Calculated properties

| Compound | Case | Functional | Remark | Bulk-to-segregation-site energy difference for the solute, substitutional in bulk TaN as reference (negative = exothermic segregation) [eV] |
|---|---|---|---|---|
| Ta-site Al at the (11-22) twin boundary in TaN (WC structure type) | replacing the most tightly squeezed tantalum atom, one solute atom for every 0.84 nm² | r2SCAN | not checked against measurements | 0.06 |